Simulation summary

crystal & symmetry & system & functional & remark & result \\
\hline
θ-Al2O3 & C2/m & vacancy of O, in its lowest form at each charge & HSE06 & the supercell may bias an open shell's anisotropy; not checked against measurements & change in formation energy per unit tensile biaxial strain in the (001) plane for charge state -1 with the Fermi level at the valence band maximum 22 meV/%; strain derivative of the defect formation energy under uniaxial tension along [100], charge state -1, Fermi level at the VBM -18 meV/% \\
α-quartz silica & - & B(Si)-C(O), global-minimum configuration found for each charge state & r2SCAN & the supercell may bias an open shell's anisotropy; not checked against measurements & change in formation energy per unit tensile biaxial strain in the (001) plane for charge state -1 with the Fermi level at the valence band maximum -5 meV/%; strain derivative of the defect formation energy for uniaxial stress along [100] (tensile strain positive), charge state -1, EF at the VBM, minimum over defect orientations -22 meV/%; formation energy change per unit tensile strain under [100] uniaxial stress, highest value over orientations, q = -1, EF at the valence band maximum 19 meV/% \\
monoclinic zirconia & - & Cu(Zr), global-minimum configuration found for each charge state & DD-r²SCAN & the supercell may bias an open shell's anisotropy; not checked against measurements & change in formation energy per unit tensile biaxial strain in the (001) plane for charge state -2 with the Fermi level at the valence band maximum -108 meV/%; strain derivative of the defect formation energy under uniaxial tension along [100], charge state -2, Fermi level at the VBM -63 meV/% \\
beta-silicon nitride & - & Pt(Si), global-minimum configuration found for each charge state & r2SCAN & the supercell may bias an open shell's anisotropy; not checked against measurements & change in formation energy per unit tensile biaxial strain in the (001) plane for charge state -1 with the Fermi level at the valence band maximum -184 meV/%; strain derivative of the defect formation energy for uniaxial stress along [100] (tensile strain positive), charge state -1, EF at the VBM, minimum over defect orientations -213 meV/%; formation energy change per unit tensile strain under [100] uniaxial stress, highest value over orientations, q = -1, EF at the valence band maximum 35 meV/% \\
periclase (magnesium oxide) & - & Ag(Mg), global-minimum configuration found for each charge state & DD-r²SCAN & the supercell may bias an open shell's anisotropy; not checked against measurements & change in formation energy per unit tensile biaxial strain in the (001) plane for charge state +1 with the Fermi level at the valence band maximum -84 meV/%; strain derivative of the defect formation energy under uniaxial tension along [110], charge state +1, Fermi level at the VBM -39 meV/% \\
hexagonal lanthanum oxide & - & Ni(La), global-minimum configuration found for each charge state & HSE06 & the supercell may bias an open shell's anisotropy; not checked against measurements & rate of change of formation energy with (001) in-plane biaxial tensile strain at charge 0 176 meV/%; dE_f/dε for uniaxial stress ∥ [100] (ε > 0 in tension, q = 0, min. over orientations) 29 meV/%; maximum ∂E_form/∂ε over orientations, uniaxial tension along [100] with lateral relaxation, charge state 0 31 meV/% \\
zircon-type hafnium silicate & - & La(Hf), global-minimum configuration found for each charge state & DD-r²SCAN & the supercell may bias an open shell's anisotropy; not checked against measurements & change in formation energy per unit tensile biaxial strain in the (001) plane for charge state +1 with the Fermi level at the valence band maximum -309 meV/%; strain derivative of the defect formation energy for uniaxial stress along [100] (tensile strain positive), charge state +1, EF at the VBM, minimum over defect orientations -149 meV/%; formation energy change per unit tensile strain under [100] uniaxial stress, highest value over orientations, q = +1, EF at the valence band maximum -143 meV/% \\
baddeleyite-type hafnium oxide & - & Cu(Hf), global-minimum configuration found for each charge state & HSE06 & the supercell may bias an open shell's anisotropy; not checked against measurements & change in formation energy per unit tensile biaxial strain in the (001) plane for charge state -2 with the Fermi level at the valence band maximum -124 meV/%; strain derivative of the defect formation energy under uniaxial tension along [100], charge state -2, Fermi level at the VBM -71 meV/% \\
IGZO & P2/m & F(O)-Li(Zn), cation-ordered structure, lowest-energy configuration for each charge state & DD-r²SCAN & the supercell may bias an open shell's anisotropy; not checked against measurements & change in formation energy per unit tensile biaxial strain in the (001) plane for charge state +2 with the Fermi level at the valence band maximum 66 meV/%; strain derivative of the defect formation energy under uniaxial tension along [100], charge state +2, Fermi level at the VBM -2 meV/% \\
bixbyite indium oxide & Ia-3 & F(i), global-minimum configuration found for each charge state & HSEsol & the same atoms are lower as another defect; the supercell may bias an open shell's anisotropy; not checked against measurements & biaxial strain coefficient of the defect formation energy ((001) plane, tensile positive), lowest value over all orientations, charge state +1, Fermi energy at the valence-band edge -184 meV/%; (dE_f/dε_∥)_max over orientations, (001) biaxial strain, tension positive, q = +1, EF = E_VBM -15 meV/%; strain derivative of the defect formation energy for uniaxial stress along [110] (tensile strain positive), charge state +1, EF at the VBM, minimum over defect orientations -78 meV/%; formation energy change per unit tensile strain under [110] uniaxial stress, highest value over orientations, q = +1, EF at the valence band maximum 9 meV/% \\
β-gallium oxide & - & Na(Ga), global-minimum configuration found for each charge state & HSEsol & the supercell may bias an open shell's anisotropy; not checked against measurements & change in formation energy per unit tensile biaxial strain in the (001) plane for charge state -1 with the Fermi level at the valence band maximum -151 meV/%; strain derivative of the defect formation energy under uniaxial tension along [100], charge state -1, Fermi level at the VBM -33 meV/% \\
HZO & Pc & Mn(Hf), atomically ordered alloy, global-minimum geometry for each charge state q & r2SCAN & the supercell may bias an open shell's anisotropy; not checked against measurements & change in formation energy per unit tensile biaxial strain in the (001) plane for charge state -1 with the Fermi level at the valence band maximum 80 meV/%; strain derivative of the defect formation energy under uniaxial tension along [100], charge state -1, Fermi level at the VBM 27 meV/% \\
zircon (ZrSiO4) & - & La(Zr), global-minimum configuration found for each charge state & HSEsol & the supercell may bias an open shell's anisotropy; not checked against measurements & change in formation energy per unit tensile biaxial strain in the (001) plane for charge state +1 with the Fermi level at the valence band maximum -310 meV/%; strain derivative of the defect formation energy for uniaxial stress along [100] (tensile strain positive), charge state +1, EF at the VBM, minimum over defect orientations -151 meV/%; formation energy change per unit tensile strain under [100] uniaxial stress, highest value over orientations, q = +1, EF at the valence band maximum -142 meV/% \\
disilicon dinitride oxide & Cmc2_1 & Vac(O), global-minimum configuration found for each charge state & DD-r²SCAN & the supercell may bias an open shell's anisotropy; not checked against measurements & change in formation energy per unit tensile biaxial strain in the (001) plane for charge state -1 with the Fermi level at the valence band maximum 169 meV/%; strain derivative of the defect formation energy under uniaxial tension along [100], charge state -1, Fermi level at the VBM 135 meV/% \\